formula & case & theory & remark & result \\
\hline
amorphous Ti48Al12C40 & melt-quenched & GGA-PBEsol & some light atoms bonded to each other; a learned potential made the glass & gravimetric density 4.37 g/cm³ \\
Y/Mo co-substituted Pca2₁ HfO$_{2}$ (Y on 12.5% of cation sites, Mo on 6.25% of cation sites) & stress-free, one quasi-random Hf26Y4Mo2O64 cell & r2SCAN+rVV10 & - & mass per unit volume 9.528 g/cm³; effective polar phonon wavenumber 296 cm^-1 \\